Calculations on BeMg3SeTe3 (Cm) with r2SCAN yield an avg. NN distance at the Mg site (4 neighbors) of 2.726 Å.